DFT results

## Cu2 Pb1 Te3 (space group Imm2, no. 44), P = 2 GPa
mBEEF results
electronic DOS in a window of about ±0.2 eV centered on the Fermi energy: 0.474 states/eV per atom

## Ni2Pt (space group P-3m1)
DFT-LDA results
electronic DOS in a window of about ±0.2 eV centered on the Fermi energy: 1.645 states/eV per atom
mean Fermi velocity ⟨vF⟩: 2.725 10⁵ m/s
degree of spin polarisation around EF: -72.00 %
maximum site-projected spin moment: 0.722 Bohr magnetons

## W2C (space group P-31m), +1.6% uniaxial strain along [0001]
AM05 results
electronic DOS in a window of about ±0.2 eV centered on the Fermi energy: 0.587 states/eV per atom
E_strained − E_unstrained: 3.478 meV atom⁻¹
stress along the uniaxial loading direction (positive for tension): 5.389 GPa

## N5 Ti1 V2 Zr2 (space group R3m, no. 160), under uniaxial strain of +1.5% in the [0001] direction
r²SCAN results
electronic DOS in a window of about ±0.2 eV centered on the Fermi energy: 0.502 states/eV per atom
E_strained − E_unstrained: 2.085 meV atom⁻¹
stress along the uniaxial loading direction (positive for tension): 4.487 GPa

## Cu2 Ge1 S3 (space group Imm2, no. 44), P = 10 GPa
GGA-PBEsol results
electronic DOS in a window of about ±0.2 eV centered on the Fermi energy: 0.064 states/eV per atom

## Fe7 Sn1 (space group I4/mmm, no. 139), under uniaxial strain of -3% in the [001] direction
r²SCAN results
electronic DOS in a window of about ±0.2 eV centered on the Fermi energy: 0.487 states/eV per atom
degree of spin polarisation around EF: -29.46 %
maximum site-projected spin moment: 2.692 Bohr magnetons

## Ru3 W1 (space group Imm2, no. 44), under uniaxial strain of -3% in the [001] direction
GGA-PBEsol results
electronic DOS in a window of about ±0.2 eV centered on the Fermi energy: 0.785 states/eV per atom
mean Fermi velocity ⟨vF⟩: 4.895 10⁵ m/s
E_strained − E_unstrained: 19.30 meV atom⁻¹
stress along the uniaxial loading direction (positive for tension): -14.79 GPa

## Br5 Rb2 V1 (space group I4mm, no. 107), under uniaxial strain of -1.6% in the [001] direction
r²SCAN results
remark: doubtful: the average over energy may be far from the value at the Fermi level itself, and can even change the other way
electronic DOS in a window of about ±0.2 eV centered on the Fermi energy: 0.697 states/eV per atom

## Ti6IrS2 (space group P-62m)
DFT-LDA results
electronic DOS in a window of about ±0.2 eV centered on the Fermi energy: 0.651 states/eV per atom

## Cu4 Sb4 Sr1 (space group I4/m, no. 87), in the unit cell of SrAu4Sb4
GAM results
electronic DOS in a window of about ±0.2 eV centered on the Fermi energy: 0.418 states/eV per atom

## Al2 La4 O1 (space group I4/mmm, no. 139), in the unit cell of La4In2O
r²SCAN results
electronic DOS in a window of about ±0.2 eV centered on the Fermi energy: 0.627 states/eV per atom
Hill-averaged shear modulus GH: 25.37 GPa
Young's modulus (Voigt–Reuss–Hill average): 64.46 GPa
elastic modulus C11: 99.87 GPa
elastic modulus C12: 31.67 GPa
elastic modulus C13: 27.20 GPa

## Ni7 Pd2 (space group P-31m, no. 162)
GGA-PBEsol results
electronic DOS in a window of about ±0.2 eV centered on the Fermi energy: 1.677 states/eV per atom
degree of spin polarisation around EF: -79.02 %
maximum site-projected spin moment: 0.690 Bohr magnetons